DFT results

According to rev-vdW-DF2//r2SCAN+rVV10, the etch step *TiCl2 + *Cl → TiCl3(g) (the Ti is an adatom, and takes Cl from the terrace) on Ti(0001) + 0.8 Cl nm⁻² (terrace) (1.19 nm² cell) (remark: not checked against measurements; its electronic state is in doubt; other bonds change too; r2SCAN+rVV10's magnetism here may be an artefact; the open-shell product is less sure) has a reaction energy to the separated products of 5.25 eV, an energy to desorb the gaseous product of 5.04 eV and a product desorption energy, starting from its lowest-energy adsorption mode found of 4.92 eV.

At the ωB97X-D3(BJ) level, gaseous ScBr3 (name: scandium tribromide) shows a distance from central Sc to ligand Br of 2.411 Å and a ∠Br–Sc–Br of 120 °.

At the PBEsol level, wurtzite Al₀.₆₇Sc₀.₃₃N co-doped with Mg on 8.33% of cation sites and O on 8.33% of anion sites (stress-free, one quasi-random Al28Sc16Mg4N44O4 cell) shows a clamped static relative permittivity perpendicular to the c axis of 9.85 and a c-axis static dielectric constant, strain-clamped of 15.42.

At the ωB97M-V//r2SCAN+rVV10 level, MoCl5 adsorbed on hydroxylated wurtzite ZnO(10-10), with 3.0 terminal OH, 3.0 bridging OH and 3.0 H2O per nm² (coverage 0.75 per nm², intact) (remark: not checked against measurements; at best metastable, as a reacted form is lower in r2SCAN+rVV10; a bond of the surface opens) shows an adsorption energy E_ads (negative = exothermic) of -3.15 eV.

At the r2SCAN on HSE06 geometries level, a Cu-for-Ga substitution (Cu(Ga)) in GaN (charge 0, spin 1, about Cs symmetry) shows a net unpaired spin on all copper atoms combined of 0.79 electrons, a net unpaired spin on all gallium atoms combined of 0.01 electrons and a net unpaired spin on all nitrogen atoms combined of 1.20 electrons.

According to HSE06, Nb on Ge's site in zinc-blende GeSi (F-43m) (with the pure elements as reservoirs) (remark: a hybrid suits this metal reservoir poorly; not checked against measurements) has a ΔHf (EF = E_VBM + Eg/2) of 2.94 eV, an energetically most favorable charge state, Fermi level halfway between VBM and CBM of -1 e, a defect formation energy of the +1 charge state for EF at the valence band edge of 2.98 eV, a defect formation energy of the 0 charge state for EF at the valence band edge of 3.12 eV and a defect formation energy of the -1 charge state for EF at the valence band edge of 3.49 eV.

At the PBEsol + Landauer transport level, interstitial S at the asymmetric 70° grain boundary (10 -6 -4 1)/(8 -6 -2 -9) in hcp Ru (site ranked 1 of 76 from the most stable by a learned potential, 0.99 solute atoms per nm²) (remark: the same calculation in r2SCAN missed its lab check on pure metals' clean boundaries) shows a segregation-induced change in GB specific resistance of 0.032 fΩ m², a RA product of 0.795 fΩ m², a mean electron reflectivity seen from the (10 6̄ 4̄ 1) grain of 52.6 %, a mean electron reflectivity seen from the (8 6̄ 2̄ 9̄) grain of 58.4 % and a Landauer–Büttiker conductance per unit area of 0.6985 ×10¹⁵ S/m².

According to RPBE//rev-vdW-DF2, SiHCH₃(ads) → SiCH₃(ads) + H(ads) on Si-terminated TaSi₂(101̄2) (remark: not checked against measurements; the surface itself rearranges) has a reaction energy relative to isolated adsorbed species, without coadsorbate interactions of -0.17 eV.

At the optB88-vdW//rev-vdW-DF2 level, adsorbed CH₃C(CH)NCHCHNC(CH)CH₃ on Al/Ni-terminated NiAl(110) (remark: the same calculation in rev-vdW-DF2 missed its lab check) shows a formation energy relative to CH₄(g), NH₃(g) and H₂(g) of 8.48 eV.

According to PBEsol ΔSCF on r2SCAN+rVV10 geometries, a C atom (bonded to 3 H and Si; one of 3 alike) of intact adsorbed SiHMe3 on pristine Cu(111) (coverage 1.14 per nm²) (remark: its lab check passed, but had no case like this; the hole is probably overscreened in this small cell) has a C 1s core-level binding energy relative to EF (calibrated against one experimental peak) of 284.55 eV.

According to RPBE, the ⟨a⟩ edge dislocation on the basal plane in Co (No. 194) (Burgers vector 1/3⟨11-20⟩, line along ⟨1-100⟩, glide plane (0001), dipole array with cores 22 Å apart) (remark: not checked against measurements; includes a splitting whose width the cell sets) has a core energy for a core radius of one Burgers vector of 0.120 eV/Å.

At the r2SCAN+rVV10 level, the reaction H* + H* → H2(g) (recombinative desorption) at two neighbouring atoms of a step's edge (Si-H and Si-H) on H-covered 4H-SiC(000-1) with bilayer steps (2.62 nm² cell) (remark: not checked against measurements; a structure isn't fully relaxed; its electronic state is in doubt) shows a reaction energy to the separated products of 3.12 eV and a desorption energy of the volatile product of 0.03 eV.

According to ωB97M-V//ωB97X-D3(BJ), gaseous GeMe(OMe)2 (name: dimethoxo(methyl)germanium) has a weight of Ge-centered 4p orbitals in the relaxed anion's excess-electron orbital of 42 %, a weight of Ge-centered 4s orbitals in the relaxed anion's excess-electron orbital of 22 %, a weight of C-centered 2p orbitals in the relaxed anion's excess-electron orbital of 14 %, a weight of O-centered 2p orbitals in the relaxed anion's excess-electron orbital of 12 %, a weight of H-centered 1s orbitals in the relaxed anion's excess-electron orbital of 4 % and a root-mean-square radius of the excess electron's orbital at the optimized anion geometry of 1.9 Å.

According to HSE06 on r2SCAN geometries, an In atom (neighbours O at 2.11, 2.13, 2.16 and 2.31 Å; nearest metal Zn at 2.77 Å; 2.84 Å from the defect) with the most spin in its sphere at an O vacancy (charge +1; the missing O was bonded to 2 In, 1 Ga and 1 Zn; nearest metals Ga at 1.9 Å, Zn at 2.4 Å, In at 2.7 Å, In at 2.8 Å and Zn at 3.4 Å) in InGaZnO₄ in a low-density amorphous state at 4.75 g/cm³ (remark: a learned potential made the glass; this form is never the stable one in HSE06) has a s-projected atomic spin population (PAW sphere) of 0.107 electrons, a p-projected spin density integrated over the atomic PAW sphere of 0.069 electrons and a net spin of d character in the atom's projector augmented-wave sphere of 0.015 electrons.

According to LC-ωPBE-D3(BJ)/SMD//B3LYP-D4 with no outer waters, the aqueous equilibrium [NbO(OH)4(H2O)]⁻ + C6H6O2 ⇌ [NbO(C6H4O2)(OH)2(H2O)]⁻ + 2 H2O (ligand, in any protonation state: catecholate) (remark: not checked against measurements, and ωB97M-V/SMD's mean absolute error on binding constants is 8.1 log units) has a log K at 25 °C of 10.1.

At the ωB97M-V/SMD//B3LYP-D4 with no outer waters and a literature proton hydration energy level, the aqueous equilibrium [Ru(C6H5N3)(H2O)5]³⁺ ⇌ [Ru(C6H5N3)(OH)(H2O)4]²⁺ + H⁺ (ligand, in any protonation state: benzotriazole) (remark: this method missed its lab check; the method's mean absolute error on like measurements is 4.1 log units) shows a −log₁₀ Ka (T = 25 °C) of -7.8 and a standard reaction Gibbs energy at 25 °C of -44.4 kJ/mol.